* Mg2TiGeO6 [R3]: GGA-PBE electron band mass 1.36 m₀
* RbBiO2 [R-3m]: GGA-PBE electron band mass 0.34 m₀
* K2SnAs2 [Ibam]: GGA-PBEsol electron band mass 0.16 m₀
* ordered K0.25Cs0.75Br0.25I0.25Cl0.5 [P4/mmm]: LDA electron band mass 0.44 m₀
* LiCuS [P63/mmc], ε_biax = +1% in the (0001) plane: LDA (VWN) electron band mass 0.14 m₀
* ZrSn3S8 [R-3m], +0.8% [0001] uniaxial strain: AM05 electron band mass 0.48 m₀
* Ag3ClBr2 [P-3m1]: GFN1-xTB (tight binding) electron band mass 0.66 m₀
* SnZn3O4 [C2/m]: PBE+D3(BJ) electron band mass 0.51 m₀